{"formula": "Ti₂SiBiTe₂", "sg": "P-4m2", "xc": "HSE06+D3(BJ)", "compression modulus [GPa]": 106}
{"formula": "USb", "sg": "Pm-3m", "lab value": "bulk modulus = 84 GPa (8-coordinate, high-pressure phase)", "xc": "r2SCAN meta-GGA", "compression modulus [GPa]": 83}
{"formula": "TaIrCu₄", "sg": "F-43m", "xc": "DFT-LDA", "compression modulus [GPa]": 265}
{"formula": "B19 MoPt", "xc": "DFT (PBEsol)", "compression modulus [GPa]": 307}